Simulation summary

compound  space group  theory  result
MnSe (manganese selenide)  #186  r2SCAN  magnetic moment 0.00 μB/atom
defect chalcopyrite zinc aluminum telluride  -  Boltzmann equation in r²SCAN  share of the lattice thermal conductivity that is tunnelling between modes at 300 K by the Boltzmann equation in r2SCAN 1.00 %; ratio of the best direction's lattice thermal conductivity to the worst's at 300 K by the Boltzmann equation in r2SCAN 1.10; lattice thermal conductivity in its worst direction at 300 K by the Boltzmann equation in r2SCAN 6.00 W/(m K); mean width of the phonons, as a share of their frequency, at 300 K by the Boltzmann equation in r2SCAN 0.70 %; mean lattice thermal conductivity at 300 K by the Boltzmann equation in r2SCAN 6.19 W/(m K); mean lattice thermal conductivity in r2SCAN at 300 K in grains of 20 nm 1.6 W/(m K)